Calculated properties

r2SCAN gives NaCrP2S6 (P21/c) a closest P–S contact distance of 1.96 angstrom, a closest Cr–S contact distance of 2.41 angstrom and a closest Na–S contact distance of 2.88 angstrom.
r²SCAN+U gives Na4CuMo3O12 (P-1) a closest Mo–O contact distance of 1.75 angstrom, a closest Cu–O contact distance of 1.93 angstrom and a closest Na–O contact distance of 2.30 angstrom.